Computed values

Compound; Case; Functional; Bilayer E_bind per unit area [J m-2]
lead monoselenide; nanosheet, bilayer, 0° twist, Pb atop Se; DFT-LDA; 0.129
cadmium dichloride; nanosheet, parallel bilayer, Cl-on-Cl stacking; PET-OMat-S+D3(BJ) (machine-learned potential); 0.117